HSE06 run on triclinic Li4CuAlSe4 (P-1) finished: computed band gap = 3.29 eV
HSE06 run on monoclinic CuFeO(AsO4) (C2/c) finished: energy of formation = -1.26 eV per atom